1. AgZnGa intermetallic, (11-20) thin film, about 9 Å thick: r2SCAN (remark: doubtful) density of states within about 0.2 eV of the Fermi level 0.301 states/eV per atom
2. molybdenum nickel boride (Mo3NiB3) (space group Cmcm), chromium dopant on a molybdenum site (15-fold site), 1 in 18: r²SCAN+rVV10 substitution energy 0.6 eV
3. ScFe2Pt9 intermetallic (space group P4/mmm): PBEsol (remark: not the ground state) elastic constant C13 197.0 GPa, elastic constant C33 347.6 GPa, elastic constant C44 125.8 GPa, largest spin moment on one atom 3.342 μB, Poisson's ratio (Hill average) 0.321
4. Sr2AuBi intermetallic, (110) thin film, about 8 Å thick, with As for the outermost Bi: optB88-vdW electron affinity 3.0 eV
5. nickel sulfide (Ni4S) (space group P-421c): r2SCAN density of states within about 0.2 eV of the Fermi level 0.805 states/eV per atom
6. BaCrO4 (space group I41/amd), (110) surface, 11.1 Å film: r2SCAN ionization energy 7.1 eV
7. FeTeSe (space group P2/m), neutral He interstitial, 24-atom cell, from the pure elements: r2SCAN defect formation energy 2.0 eV
8. 2H-YCuO2 (space group P63/mmc), (11-20)-oriented surface, 5.3 Å film: r2SCAN surface energy 1.2 J/m2
9. vanadium iridium germanide (V6IrGe) (space group Pm-3), zinc dopant on a germanium site, 1 in 4: r2SCAN substitution energy 1.2 eV
10. Mn2Fe3Ni2 intermetallic (space group C2/m), (100)-oriented surface, 4.9 Å film: r2SCAN (remark: not the ground state) net moment 2.4 μB/atom
11. AuPd2InSn2 intermetallic (space group P-3m1), (10-10)-oriented surface, 15.9 Å film: PBEsol density of states within about 0.2 eV of the Fermi level 0.463 states/eV per atom
12. strontium tin sulfide (SrSnS2) (space group Pmc21), bromine dopant on a sulfur site (next to 4 Sn and 2 Sr), 1 in 16: PBEsol lattice constant a 4.190 Å, lattice constant b 4.184 Å, lattice constant c 11.86 Å, mean distance from the doped site to its 6 nearest neighbours 3.150 Å, change in volume per atom 1.389 %
13. Mg8Bi intermetallic (space group I4/mmm), neutral vacant bismuth site, 72-atom cell: SG4 density of states within about 0.4 eV of the Fermi level 0.414 states/eV per atom
14. wolfram (space group Pm-3n), titanium on a lattice site (14-fold site), 6.25% Ti: PBEsol density of states within about 0.4 eV of the Fermi level 0.512 states/eV per atom
15. BaSrPdAg (space group F-43m), (110) surface, 8.1 Å film: PET-OMAD-S (machine-learned potential) surface energy 0.4 J/m2
16. Pt3SeS5 (space group Cm): r²SCAN+D3(BJ) volume 19 Å³/atom
17. francium tin iodide (Fr2SnI4), (100) thin film, about 12 Å thick (on the ordered crystal's own axes): r2SCAN electron affinity 3.2 eV
18. La6SnBi intermetallic (space group P4/mmm), neutral bismuth-on-lanthanum antisite (next to 2 Bi, 8 La and 2 Sn), 32-atom cell: LDA density of states within about 0.4 eV of the Fermi level 1.108 states/eV per atom
19. In8Se3S (space group Cm): r2SCAN energy of formation -0.4 eV/atom
20. Mn3SiGe (space group R-3m): PET-OMat-S (machine-learned potential) elastic constant C44 67.86 GPa, highest zone-centre vibration of the computed cell 374.9 cm⁻¹, energy of mixing from Mn3Ge2 and Mn3Si2 in the R-3m structure -9.423 meV/atom, Poisson's ratio (Hill average) 0.258, longitudinal speed of sound in a polycrystal 6.001 km/s, transverse speed of sound in a polycrystal 3.426 km/s
21. In8P7As (space group Amm2), neutral arsenic-on-indium antisite (site 1 of 6), 32-atom cell, from the pure elements: PBEsol defect formation energy 1.9 eV
22. Fe7Ga3 intermetallic (space group P-1), tin dopant on a gallium site (next to 12 Fe), 1 in 9: HSE06 density of states within about 0.4 eV of the Fermi level 0.350 states/eV per atom, spin polarisation near the Fermi level -30.81 %, net spin moment of the cell 56.35 μB, largest spin moment on one atom 2.926 μB
23. C14 Be2W: r2SCAN density of states within about 0.4 eV of the Fermi level 0.223 states/eV per atom
24. Ta2V3W intermetallic (space group R-3m), neutral tantalum-on-vanadium antisite, 24-atom cell: PBEsol density of states within about 0.4 eV of the Fermi level 0.689 states/eV per atom